Ba<sub>3</sub>Al<sub>10</sub>TiO<sub>20</sub> (C2/m, #12), T/K = 600 by r2SCAN → frequency ω at which the normalized cumulative κ<sub>L</sub> of 100 nm grains reaches 50% 81 cm-1, frequency ω at which the normalized cumulative κ<sub>L</sub> of 100 nm grains reaches 90% 460 cm-1
ZnInON (Pmc2<sub>1</sub>, #26), T/K = 600 by r2SCAN → frequency ω at which the normalized cumulative κ<sub>L</sub> of 100 nm grains reaches 50% 78 cm-1, frequency ω at which the normalized cumulative κ<sub>L</sub> of 100 nm grains reaches 90% 164 cm-1
ordered Ge<sub>0.5</sub>Si<sub>0.5</sub> (P-3m1, #164), T/K = 600 by r2SCAN → frequency ω at which the normalized cumulative κ<sub>L</sub> of 100 nm grains reaches 50% 110 cm-1, frequency ω at which the normalized cumulative κ<sub>L</sub> of 100 nm grains reaches 90% 232 cm-1
Ca<sub>2</sub>GaAlO<sub>5</sub> (Ima2, #46), T/K = 300 by r2SCAN → frequency ω at which the normalized cumulative κ<sub>L</sub> of 100 nm grains reaches 50% 91 cm-1, frequency ω at which the normalized cumulative κ<sub>L</sub> of 100 nm grains reaches 90% 440 cm-1